{"compound": "CCHC(CC)CHCHCC adsorbed on Ru(0001) precovered with 7.9 O per nm²", "system": "1.02 nm² cell", "method": "r²SCAN+rVV10//rev-vdW-DF2", "remark": "the same calculation in rev-vdW-DF2 missed its lab check on clean surfaces", "formation energy referenced to gas-phase CH₄ and H₂ [eV]": 14.20, "ΔE_ads relative to the clean surface (positive = weaker adsorption) [eV]": 3.25}